According to DD-PBE0 on HSE06 geometries, an As dopant on a Ga site in GaP (charge -1, spin 1/2, about C3v symmetry, nucleus: P with 4 Ga at 2.35 to 2.36 Å, 5.39 Å from the atom with the most spin, mean of 3 alike) (remark: a mean over unlike nuclei or directions; the isotropic part lacks core polarization) has an isotropic ³¹P hyperfine coupling constant of 52.8 MHz and a b(³¹P) (A∥ = a + 2b) of 3.10 MHz.